Cl3 Ga1 (P21/c), under 8 GPa by GW (G₀W₀@r2SCAN) → theoretical smallest direct gap 5.648 eV
Br2 Cl4 Rb2 Te1 (I4/mmm), ε_[110] = -0.8%, uniaxial by RS-DDH → theoretical smallest direct gap 4.221 eV
C4H20B4Br2N2O6 (P-1), under 3 GPa by HISS+SOC → theoretical smallest direct gap 5.556 eV
C2H4S2 (Pna21), under 1.5 GPa by HSE06+D3 → theoretical smallest direct gap 3.174 eV